{"formula": "(2×1) Si(001) at zero adsorbate coverage", "case": "reaction Al(CH3)3(g) → Al(CH3)2* + CH3* (dissociative adsorption; the two halves go to neighbouring atoms of two dimers in one row) at whichever two nearby dimer atoms give the lowest path (bare Si and bare Si), 2.36 nm² cell", "xc": "HSE06-D3(BJ)//r2SCAN+rVV10", "remark": "not checked against measurements", "initial-state adsorption energy ΔE_ads (negative if energetically favourable) [eV]": -1.03, "ΔE from isolated reactants to the product in its lowest-energy configuration found [eV]": -2.76}
{"formula": "hydroxylated α-Al2O3 (0001) with a bridging OH density of 15.3 nm⁻²", "case": "reaction O-H* + NbF5 → O-NbF4* + HF (first ligand exchange), 1.37 nm² cell", "xc": "r2SCAN+rVV10", "remark": "not checked against measurements; includes a rearrangement of the surface; other bonds change too", "initial-state adsorption energy ΔE_ads (negative if energetically favourable) [eV]": -1.92}
{"formula": "monoclinic HfO2(-111) bearing 2.3 terminal OH and 2.3 bridging OH per nm² (hydroxylated)", "case": "reaction O-H* + SiI4 → O-SiI3* + HI (first ligand exchange), 1.31 nm² cell", "xc": "rev-vdW-DF2//r2SCAN+rVV10", "remark": "not checked against measurements; includes a rearrangement of the surface; the reference surface relaxed to a lower form; the surface rearranged as it relaxed", "initial-state adsorption energy ΔE_ads (negative if energetically favourable) [eV]": -1.11}
{"formula": "α-cristobalite SiO2(101) surface with 4.9 single silanol groups/nm²", "case": "reaction Ta-O-H* + InMe3 → Ta-O-InMe2* + CH4 (next cycle's ligand exchange; following O-H* + TaCl5 → O-TaCl4* + HCl and then O-TaCl4* + H2O → O-TaCl3(OH)* + HCl and then O-TaCl3(OH)* + H2O → O-TaCl2(OH)2* + HCl and then O-TaCl2(OH)2* + H2O → O-TaCl(OH)3* + HCl and then O-TaCl(OH)3* + H2O → O-Ta(OH)4* + HCl; the grafted Ta is bonded to one O and one OH of the surface), 1.63 nm² cell", "xc": "HSE06-D3(BJ)//r2SCAN+rVV10 with a ωB97M-V cluster correction", "remark": "not checked against measurements", "initial-state adsorption energy ΔE_ads (negative if energetically favourable) [eV]": -1.05, "net energy change from isolated reactants to isolated products [eV]": -2.11, "energy change on going from infinitely separated reactants to surface-bound products, before any desorb [eV]": -2.23, "energy required to desorb the gaseous product [eV]": 0.12}
{"formula": "bare InP(110)", "case": "reaction N2H4 → NHNH2* + H* (dissociative adsorption), 1.47 nm² cell", "xc": "ωB97M-V//r2SCAN+rVV10", "remark": "not checked against measurements", "binding energy before reaction (negative if bound) [eV]": -1.33, "E_rxn (product vs. separated reactants) [eV]": -0.65, "E_rxn at the most stable site found (product vs. separated reactants) [eV]": -0.73}
{"formula": "Ge(110), with one H on each top Ge atom", "case": "etch step (*Ge)(*GeH)GeF2 + HF(g) → (*GeH)GeF3 + *GeH (HF breaking the Ge-Ge back bond; once the site has reacted with 1 HF), 1.36 nm² cell", "xc": "rev-vdW-DF2//r2SCAN+rVV10", "remark": "not checked against measurements", "binding energy of the reactant to the surface (negative if bound) [eV]": -0.37, "energy of reaction (infinitely separated reactants to product) [eV]": -0.48}
{"formula": "GaN (10-10) surface, otherwise clean", "case": "reaction H2(g) + Cl* → H* + HCl(g) (exchange with a surface group; the molecule's H atom bonds to the surface group's Cl atom, and the rest of the molecule stays on the surface) at a surface Ga atom, a neighbouring N bears H, 1.32 nm² cell", "xc": "ωB97M-V//r2SCAN+rVV10", "remark": "not checked against measurements", "binding energy before reaction (negative if bound) [eV]": -0.21, "E(separated products) − E(separated reactants) [eV]": 1.20}
{"formula": "H-saturated Si(001)-(2×1) surface", "case": "reaction CH3(g) + H* → CH4(g) (abstraction by a radical) at a surface Ge atom next to Ge, 2.36 nm² cell", "xc": "r2SCAN+rVV10", "remark": "not checked against measurements", "initial-state adsorption energy ΔE_ads (negative if energetically favourable) [eV]": -0.12, "net energy change from isolated reactants to isolated products [eV]": -1.46, "energy change on going from infinitely separated reactants to surface-bound products, before any desorb [eV]": -1.57, "energy required to desorb the gaseous product [eV]": 0.11}
{"formula": "NH2/NH-terminated β-Si3N4(0001) (6.0 NH2/nm², 6.0 NH/nm²)", "case": "etch step (*N)2(*NH)Si(OCH3) + H2O(g) → (*N)2(*NH)Si(OH) + CH3OH(g) (H2O replacing OCH3), 1.50 nm² cell", "xc": "HSE06-D3(BJ)//r2SCAN+rVV10 with a ωB97M-V cluster correction", "remark": "not checked against measurements", "binding energy of the reactant to the surface (negative if bound) [eV]": -0.48, "net energy change from isolated reactants to isolated products [eV]": -0.21, "final-state energy relative to the separated reactants (products still adsorbed) [eV]": -0.77, "E_des of the gaseous product [eV]": 0.56}
{"formula": "H/Ge(001)-(2×1), H-covered everywhere but the reaction site", "case": "reaction SiHCl3(g) → SiHCl2* + Cl* (dissociative adsorption; SiHCl2 goes to the Ge atom and Cl to the Sn atom) at neighbouring atoms of two dimers in one row (bare Ge and bare Sn), 2.56 nm² cell", "xc": "r2SCAN+rVV10", "remark": "not checked against measurements", "binding energy before reaction (negative if bound) [eV]": -0.50, "E_rxn (product vs. separated reactants) [eV]": -1.66}